DFT results

[PBE0-D3(BJ)//ωB97X-D3(BJ)] gas-phase electron-impact dissociative ionization e + FeI₂(CO) → FeI(CO)⁺ + I + 2e (remark: not checked against measurements; includes a large, rough spin-orbit shift): thermochemical threshold energy at 0 K = 10.37 eV
[PBE0-D3(BJ)//ωB97X-D3(BJ)] gas-phase ion-pair formation e⁻ + AlMe(iPr) → Al(iPr)⁺ + CH3⁻ + e⁻ (remark: not checked against measurements): thermochemical threshold energy at 0 K = 9.13 eV
[B2GP-PLYP-D3(BJ)//ωB97X-D3(BJ)] dissociative (e,2e) reaction of gas-phase PdI yielding Pd⁺ and atomic I (remark: not checked against measurements; includes a large, rough spin-orbit shift): thermochemical threshold energy at 0 K = 10.30 eV
[r2SCAN-D4//ωB97X-D3(BJ)] gas-phase electron-impact dissociative ionization e + SiFBr₂ → SiBr₂⁺ + F + 2e (remark: not checked against measurements): thermochemical threshold energy at 0 K = 13.87 eV
[ωB97M-V//ωB97X-D3(BJ)] the gas-phase dissociative ionization e⁻ + SbCl3(PH3) → SbCl3 + PH3⁺ + 2 e⁻ (remark: not checked against measurements): thermochemical threshold energy at 0 K = 9.99 eV
[PBE0-D3(BJ)//ωB97X-D3(BJ)] gas-phase dissociative ionization e⁻ + P(NMe2)3 → P(NMe2)2⁺ + NMe2 + 2 e⁻ (remark: not checked against measurements): thermochemical threshold energy at 0 K = 8.33 eV
[PBE0-D3(BJ)//ωB97X-D3(BJ)] dissociative electron ionisation of an isolated HfO(OH)₂ molecule into HfO(OH)⁺, neutral OH and 2 outgoing electrons (remark: not checked against measurements): thermochemical threshold energy at 0 K = 12.27 eV
[PBE0-D3(BJ)//ωB97X-D3(BJ)] gas-phase dissociative electron attachment e⁻ + HfCl2(NMe2) → HfCl2 + NMe2⁻ (remark: not checked against measurements): thermochemical threshold energy at 0 K = 3.70 eV
[ωB97M-V//ωB97X-D3(BJ)] gas-phase ion-pair formation e⁻ + Si(OH)(OMe)3 → Si(OH)(OMe)2⁺ + OCH3⁻ + e⁻ (remark: not checked against measurements): thermochemical threshold energy at 0 K = 10.02 eV
[PBE0-D3(BJ)//ωB97X-D3(BJ)] the gas-phase dissociative ionization e⁻ + ZrHF2 → ZrHF + F⁺ + 2 e⁻ (remark: not checked against measurements): thermochemical threshold energy at 0 K = 24.19 eV
[PBE0-D3(BJ)//ωB97X-D3(BJ)] the gas-phase dissociative electron attachment e⁻ + MoO2(Me-amd)2 → MoO2(Me-amd)⁻ + Me-amd, Me-amd: N,N'-dimethylacetamidinato (remark: not checked against measurements): thermochemical threshold energy at 0 K = 1.76 eV
[CCSD(T)//ωB97X-D3(BJ)] the gas-phase dissociative ionization e⁻ + YI2(OH) → YI2⁺ + OH + 2 e⁻ (remark: not checked against measurements): thermochemical threshold energy at 0 K = 12.20 eV
[r2SCAN-D4//ωB97X-D3(BJ)] dissociative electron attachment to gas-phase Sb(CF₃)₃ producing Sb(CF₃)₂⁻ and CF₃ (remark: not checked against measurements): thermochemical threshold energy at 0 K = -0.16 eV
[r2SCAN-D4//ωB97X-D3(BJ)] the gas-phase ion-pair formation e⁻ + Ag(N2) → Ag⁻ + N2⁺ + e⁻ (remark: not checked against measurements): thermochemical threshold energy at 0 K = 14.36 eV
[ωB97M-V//ωB97X-D3(BJ)] gas-phase DEA reaction BFCl + e⁻ → BCl⁻ + F (remark: not checked against measurements): thermochemical threshold energy at 0 K = 5.43 eV
[ωB97M-V//ωB97X-D3(BJ)] gas-phase dissociative ionization e⁻ + FeCp(SiH3)(CO)2 → FeCp(CO)2 + SiH3⁺ + 2 e⁻ (remark: not checked against measurements; the double hybrid and the other functionals disagree): thermochemical threshold energy at 0 K = 10.47 eV
[CCSD(T)//ωB97X-D3(BJ)] gas-phase electron-impact dissociative ionization e + IrO₂I → IrOI⁺ + O + 2e (remark: not checked against measurements; some of this molecule's thresholds have a large triples correction; a ground state's spin is unsure): thermochemical threshold energy at 0 K = 14.64 eV
[r2SCAN-D4//ωB97X-D3(BJ)] the gas-phase ion-pair formation e⁻ + RhCl2 → RhCl⁺ + Cl⁻ + e⁻ (remark: not checked against measurements): thermochemical threshold energy at 0 K = 8.68 eV
[PBE0-D3(BJ)//ωB97X-D3(BJ)] dissociative ionization of gaseous CoF(OH) into Co(OH) + F⁺ + 2 e⁻ by electron impact (remark: not checked against measurements): thermochemical threshold energy at 0 K = 22.70 eV
[ωB97M-V//ωB97X-D3(BJ)] the gas-phase dissociative ionization e⁻ + HfCl4(OH2) → HfCl4⁺ + H2O + 2 e⁻ (remark: not checked against measurements): thermochemical threshold energy at 0 K = 12.06 eV
[PBE0-D3(BJ)//ωB97X-D3(BJ)] the gas-phase dissociative ionization e⁻ + SnCl4(NHMe2) → SnCl4⁺ + HNMe2 + 2 e⁻ (remark: not checked against measurements): thermochemical threshold energy at 0 K = 11.90 eV
[CCSD(T)//ωB97X-D3(BJ)] gas-phase dissociative ionization e⁻ + Te(NH2)(NEtMe) → Te(NH2)⁺ + NEtMe + 2 e⁻ (remark: not checked against measurements; a ground state's spin is unsure): thermochemical threshold energy at 0 K = 10.05 eV
[ωB97M-V//ωB97X-D3(BJ)] the gas-phase dissociative ionization e⁻ + WCl5(NH2) → WCl5 + NH2⁺ + 2 e⁻ (remark: not checked against measurements): thermochemical threshold energy at 0 K = 13.20 eV
[r2SCAN-D4//ωB97X-D3(BJ)] gas-phase ion-pair formation e⁻ + Zn(OH)(Me-amd) → Zn(Me-amd)⁺ + OH⁻ + e⁻, Me-amd: N,N'-dimethylacetamidinato (remark: not checked against measurements): thermochemical threshold energy at 0 K = 9.16 eV
[ωB97M-V//ωB97X-D3(BJ)] dissociative attachment of a free electron to an isolated TiI molecule producing Ti and I⁻ (remark: not checked against measurements; a ground state's spin is unsure): thermochemical threshold energy at 0 K = -0.08 eV
[r2SCAN-D4//ωB97X-D3(BJ)] gas-phase dissociative electron attachment e⁻ + GeCl3(dmp) → GeCl2(dmp)⁻ (rearranged) + Cl, dmp: 3-dimethylaminopropyl (remark: not checked against measurements): thermochemical threshold energy at 0 K = 1.23 eV
[CCSD(T)//ωB97X-D3(BJ)] gas-phase ion-pair dissociation e⁻ + InOI → InI⁺ + O⁻ + e⁻ (remark: not checked against measurements): thermochemical threshold energy at 0 K = 9.79 eV
[PBE0-D3(BJ)//ωB97X-D3(BJ)] gas-phase dissociative ionization e⁻ + AlEtCl2 → AlCl2 + C2H5⁺ + 2 e⁻ (remark: not checked against measurements): thermochemical threshold energy at 0 K = 11.34 eV
[ωB97M-V//ωB97X-D3(BJ)] gas-phase DEA reaction SiOF(OH) + e⁻ → SiO(OH)⁻ + F (remark: not checked against measurements): thermochemical threshold energy at 0 K = 3.69 eV
[CCSD(T)//ωB97X-D3(BJ)] gas-phase electron-impact dissociative ionization e + GaF₂ → GaF⁺ + F + 2e (remark: not checked against measurements): thermochemical threshold energy at 0 K = 13.51 eV
[ωB97M-V//ωB97X-D3(BJ)] dissociative ionization of gaseous VO(NH₂)₃ into V(NH₂)₃ + O⁺ + 2 e⁻ by electron impact (remark: not checked against measurements; unsure, as CCSD(T) disagrees): thermochemical threshold energy at 0 K = 19.69 eV
[ωB97M-V//ωB97X-D3(BJ)] dissociative ionization of gaseous CHF₂CN into CF₂CN + H⁺ + 2 e⁻ by electron impact, parent molecule: difluoroacetonitrile: thermochemical threshold energy at 0 K = 17.51 eV